PET-MAD-S 1.6+D3(BJ) (machine-learned potential) run on SiP (C2/m), +3% uniaxial strain along [010], other dimensions held finished: min. optical phonon freq. at Γ (imag. as negative) = 93.13 cm⁻¹
vdW-DF3-opt2 run on Rb2ZrClI3Br2 (Cm), +2% uniaxial strain along [001] finished: volume = 37.1 Å^3/atom
DFT (PBEsol) run on TaNb3P3N (Cm, No. 8) finished: volume = 14.3 Å^3/atom
HISS run on RuCo2Ga (Fm-3m, No. 225), lattice parameters set to FeCo2Ga values finished: electronic density of states near the Fermi level (within about 0.2 eV) = 0.316 states/eV per atom, spin polarisation near the Fermi level = -23.34 %, largest on-site spin moment = 2.006 Bohr magnetons
DFT-LDA run on La2PSe (P4/mmm, No. 123) finished: enthalpy of formation = -1.86 eV/atom
HSE06 hybrid DFT run on Ti2VMo2 (R-3m, No. 166) finished: electronic density of states near the Fermi level (within about 0.2 eV) = 0.889 states/eV per atom, VRH shear modulus G = 57.52 GPa, modulus of elasticity (Hill average) = 156.4 GPa, C11 = 260.0 GPa, C12 = 162.9 GPa, C13 = 137.2 GPa
DFT (PBEsol) run on CsRb3AuICl2 (Pm) finished: bulk modulus = 13 GPa
SevenNet-l3i5 (machine-learned potential) run on RhCu (Amm2, No. 38) finished: enthalpy of formation = 0.06 eV/atom
DFT (PBEsol) run on CoSn (Cmcm, No. 63) finished: volume = 16.4 Å^3/atom
LAK run on Sc2AgAl (P4/mmm, No. 123) (remark: doubtful: it includes the strain energy of another functional's geometry) finished: enthalpy of formation = -0.30 eV/atom
r2SCAN meta-GGA run on Cd3ZnSTe3 (R3m) finished: harmonic average of the effective mass of holes over crystal directions = 0.231 m0
r2SCAN meta-GGA run on Nb5Pb (Cmmm, No. 65) (remark: without LO-TO splitting) finished: top zone-centre optical mode = 233 cm⁻¹
DFT-LDA run on ZrGe (Cmcm, No. 63), +3% (001) biaxial strain finished: volume = 18.6 Å^3/atom
HSE06 hybrid DFT run on NaAlSe2 (C2/c), +1.6% biaxial strain in the (001) plane, other dimensions held finished: min. optical phonon freq. at Γ (imag. as negative) = 53.88 cm⁻¹
DFT-LDA run on In2Ga2SSe3 (Pm), -1% biaxial strain in the (001) plane finished: elastic strain energy = 1.602 meV atom⁻¹, average of the two in-plane principal stresses (tension taken as positive) = -1.044 GPa
PET-MAD-S 1.6 (machine-learned potential) run on SrCaPtCu (F-43m, No. 216) finished: longitudinal sound speed in the polycrystalline material = 3.324 km/s, transverse acoustic velocity vT in polycrystalline form = 1.755 km/s, ΘD (elastic) = 204.5 K